Calculated properties

When rhombohedral Sn2Si2CGe3 [No. 160] (-3% biaxial strain in the (0001) plane) is calculated with GFN1-xTB (tight binding), the volume is 21.1 Å^3/atom.